Calculated properties

Q: What does DFT (PBEsol) give for Mg₄ZnO₅ (I4/mmm, tetragonal) (at 9 GPa)?
A: The V/N is 9.0 Å3/atom.

Q: What does r2SCAN meta-GGA give for zinc metasilicate (R32, rhombohedral) (remark: doubtful)?
A: The lattice thermal conductivity in the c direction at 300 K is 8.612 W/mK.